DFT results

Na₂MnTe₂ (space group Ibam)
functional: r2SCAN+rVV10
phonon free energy F_ph(50 K): 21 meV/atom
phonon free energy F_ph(100 K): 14 meV/atom
phonon free energy F_ph(200 K): -13 meV/atom
phonon free energy F_ph(298 K): -51 meV/atom
phonon free energy F_ph(600 K): -213 meV/atom
phonon free energy F_ph(1000 K): -488 meV/atom